First-principles data

When a free-standing (110) film of 4 cation layers cut from tetragonal (P42/nmc) Hf0.5Zr0.5O2 (indexed on a 3.6 × 3.6 × 5.2 Å cell, Hf and Zr in alternate planes, in-plane lattice relaxed, with areas as cut, bare, held to its symmetry) is calculated with r2SCAN+rVV10 (remark: not checked against measurements; keeps its phase only while its symmetry is held), the mean bond length in cation layer 1 (counted from the surface, mean of both faces) is 2.066 Å and the mean bond length in cation layer 2 (counted from the surface, mean of both faces) is 2.141 Å. When an isolated slab with 6 metal-atom layers built from bulk P21/c ZrO<sub>2</sub> in the (-111) orientation (2 H<sub>2</sub>O(ads) per side per cell, cell area 44 Å²) is calculated with r2SCAN+rVV10 (remark: not checked against measurements), the mean bond length in cation layer 1 (counted from the surface, mean of both faces) is 2.146 Å, the mean bond length in cation layer 2 (counted from the surface, mean of both faces) is 2.142 Å and the mean bond length in cation layer 3 (counted from the surface, mean of both faces) is 2.142 Å. When a free-standing (101) film of 3 cation layers cut from non-polar orthorhombic (Pbcn) HfO2 (indexed on a 4.9 × 5.7 × 5.2 Å cell, bare) is calculated with r2SCAN+rVV10 (remark: not checked against measurements; the film left that phase as it relaxed, and what it became depends on the search), the mean bond length in cation layer 1 (counted from the surface, mean of both faces) is 2.050 Å and the mean bond length in cation layer 2 (counted from the surface, mean of both faces) is 2.092 Å. When an unsupported w-AlN(10-10) film (P6_3mc, 6 cation layers) (2×1 supercell, 3 HF adsorbed on each surface per 31 Å² cell) is calculated with r2SCAN+rVV10 (remark: not checked against measurements), the mean bond length in cation layer 1 (counted from the surface, mean of both faces) is 1.844 Å, the mean bond length in cation layer 2 (counted from the surface, mean of both faces) is 1.888 Å and the mean bond length in cation layer 3 (counted from the surface, mean of both faces) is 1.888 Å. We ran r2SCAN+rVV10 on an unsupported w-ZnO(10-10) film (P6_3mc, 6 cation layers) (2×1 supercell, 3 H<sub>2</sub>O adsorbed on each surface per 34 Å² cell) (remark: not checked against measurements) and found that its mean bond length in cation layer 1 (counted from the surface, mean of both faces) is 1.969 Å, its mean bond length in cation layer 2 (counted from the surface, mean of both faces) is 1.970 Å and its mean bond length in cation layer 3 (counted from the surface, mean of both faces) is 1.969 Å. When a free-standing (100) film of 7 cation layers cut from body-centred tetragonal (P42/mnm) GaN (indices defined for lattice constants 5.5, 5.5, 3.2 Å, nothing adsorbed) is calculated with r2SCAN+rVV10 (remark: not checked against measurements), the mean bond length in cation layer 1 (counted from the surface, mean of both faces) is 1.896 Å, the mean bond length in cation layer 2 (counted from the surface, mean of both faces) is 1.941 Å, the mean bond length in cation layer 3 (counted from the surface, mean of both faces) is 1.944 Å and the mean bond length in cation layer 4 (counted from the surface, mean of both faces) is 1.945 Å. We ran r2SCAN+rVV10 on a free-standing (100) film of 12 cation layers cut from anatase (I41/amd) TiO2 (bare) (remark: not checked against measurements) and found that its mean bond length in cation layer 1 (counted from the face with the higher vacuum level) is 1.881 Å, its mean bond length in cation layer 2 (counted from the face with the higher vacuum level) is 1.951 Å, its mean bond length in cation layer 3 (counted from the face with the higher vacuum level) is 1.937 Å, its mean bond length in cation layer 4 (counted from the face with the higher vacuum level) is 1.949 Å, its mean bond length in cation layer 5 (counted from the face with the higher vacuum level) is 1.943 Å and its mean bond length in cation layer 6 (counted from the face with the higher vacuum level) is 1.945 Å. When an unsupported slab model of β-Ga<sub>2</sub>O<sub>3</sub>(001) built from 6 cation layers of the C2/m crystal (indices defined for lattice constants 12.2, 3.0, 5.8 Å, nothing adsorbed) is calculated with r2SCAN+rVV10 (remark: not checked against measurements), the mean bond length in cation layer 1 (counted from the surface, mean of both faces) is 1.923 Å, the mean bond length in cation layer 2 (counted from the surface, mean of both faces) is 1.923 Å and the mean bond length in cation layer 3 (counted from the surface, mean of both faces) is 1.926 Å. When a free-standing (110) film of 10 cation layers cut from rock salt (Fm-3m) MgO (2×2 cell, with 5 HF taken up on each face per 50 Å² cell) is calculated with r2SCAN+rVV10 (remark: not checked against measurements), the mean bond length in cation layer 1 (counted from the surface, mean of both faces) is 2.015 Å, the mean bond length in cation layer 2 (counted from the surface, mean of both faces) is 2.055 Å, the mean bond length in cation layer 3 (counted from the surface, mean of both faces) is 2.095 Å, the mean bond length in cation layer 4 (counted from the surface, mean of both faces) is 2.093 Å and the mean bond length in cation layer 5 (counted from the surface, mean of both faces) is 2.094 Å. When a free-standing (01-11) film of 6 cation layers cut from hexagonal (P-3m1) La2O3 (indexed on a 3.9 × 3.9 × 6.1 Å cell, 2×1 cell, with 3 × (O replaced by NH) on each face per 55 Å² cell) is calculated with r2SCAN+rVV10 (remark: not checked against measurements), the mean bond length in cation layer 1 (counted from the surface, mean of both faces) is 2.447 Å, the mean bond length in cation layer 2 (counted from the surface, mean of both faces) is 2.448 Å and the mean bond length in cation layer 3 (counted from the surface, mean of both faces) is 2.448 Å.